DFT results

MnTiO3 in R3c, (11-20) surface / r2SCAN+U / adsorption energy of H on an anion -0.02 eV
elpasolite ScNaCs2F6 / HSE06 hybrid DFT / calculated least direct gap 9.45 eV / calculated band gap with spin-orbit coupling 9.33 eV
Bi4Cs3 in Immm / r2SCAN+rVV10 / formation energy -0.43 eV per atom
GaZn2AgO4 in I-42m / r2SCAN meta-GGA / volume 12.6 Å³ per atom
ZnTi3 in P6_3/mmc, NSP calculation / r2SCAN meta-GGA / formation energy -0.09 eV per atom
RuMg3Tm2 in P4/mmm / r2SCAN meta-GGA (remark: 4f moments left out) / magnetic moment 0.00 μB per atom
Sr3SbBO3 in P6_3/mmc / an optimally tuned hybrid with spin-orbit coupling / calculated band gap 3.49 eV
TaCu3Se3S in R3m / r2SCAN meta-GGA / shear modulus 25 GPa / Young's modulus 62 GPa
V16FeBi15O64 in I-4m2 / r2SCAN meta-GGA (remark: the magnetic order is undecided) / largest atomic moment 4.00 μB / magnetisation 0.04 T
Ag2SiS3(11-2) in P2_1/c / r2SCAN meta-GGA / surface energy 0.33 J/m²
NdSbSe(211) in Pnma / r2SCAN meta-GGA / surface energy 0.61 J/m²
Sr5Au2O8 in I4/mmm, (101) surface / r2SCAN+rVV10 (remark: may be polar) / surface energy 1.45 J/m²